rMS-RPBEl run on La₄AsTe₃ (R-3m, #166), neutral lanthanum vacancy (VLa) (next to 3 As and 3 Te), 32-atom cell, μ_i = μ_i(pure element) (remark: doubtful: it includes the strain energy of another functional's geometry) finished: formation energy = 2.98 eV
DFT-HSE06 run on TaNb2Rh3 (P4/mmm), neutral Ta-on-Nb antisite, 24-atom cell, from the pure elements (remark: doubtful: it includes the strain energy of another functional's geometry) finished: formation energy = -0.12 eV